{"formula": "NpSeO5", "case": "nitrogen substitutional on oxygen (site 3 of 3) in a sheet, 5% N", "xc": "r2SCAN", "remark": "doubtful: the cell isn't fully relaxed", "net spin moment of the cell [μB]": 3, "largest spin moment on one atom [μB]": 1.143}
{"formula": "MgCd3Se2Te2", "sg": "Cmm2", "case": "Bi substituting for Te, 1 in 8", "xc": "r2SCAN", "net spin moment of the cell [μB]": 1, "largest spin moment on one atom [μB]": 0.281}